As vacancy plus S close to the interface between Al2O3 and the cation-terminated (001) face of In0.5Ga0.5As, 2.0 Å into the In0.5Ga0.5As from interface 1, the upper cation-terminated (001) face of In0.5Ga0.5As against Al2O3
functional: r²SCAN
remark: one site in one model; one charge is only metastable; the same calculation in HSE06 missed its lab check
transition level above valence band of In0.5Ga0.5As (+1/0): 1.15 eV
transition level above valence band of In0.5Ga0.5As (+1/-1): 1.07 eV
transition level above valence band of In0.5Ga0.5As (0/-1): 1.00 eV

V_In near the interface of coherently strained In0.5Ga0.5As on InP(001), 2.2 Å into the In0.5Ga0.5As from interface 1, at a site bonded to 4 As
functional: r²SCAN
remark: one site in one model; one charge is only metastable; a nearby site is lower; a lower state of another sort isn't counted; the defect moves or rebonds away from this site; the same calculation in HSE06 missed its lab check
transition level above valence band of In0.5Ga0.5As (+1/-3): 0.31 eV